Calculated properties

Compound & Space group & Method & Wavelength (dip in reflectance) [nm] & Reflectance (dip in reflectance) [%] \\
\hline
Ca$_{2}$CuSi & Amm2, orthorhombic & r2SCAN meta-GGA & 440 & 35 \\